SiH2I2 adsorbed on Si-terminated Mo3Si(110) precovered with 8.9 Cl per nm², 1.35 nm² cell by rev-vdW-DF2 (remark: it may split as it lands) => longest I-Si bond length in the adsorbate 2.46 Å, length of the Si–H bond in the adsorbed state 1.49 Å
SiH2I2 adsorbed on Si-terminated MnP-type RhSi(011) (axes b < a < c) precovered with 4.4 CH2CHCH2 per nm², slab area 1.58 × 10⁻¹⁴ cm² per cell by rev-vdW-DF2 => longest I-Si bond length in the adsorbate 2.46 Å, length of the Si–H bond in the adsorbed state 1.49 Å